DFT results

SnSi4C5 in I-4m2, at 10 GPa by PBEsol => calculated minimum direct band gap 1.067 eV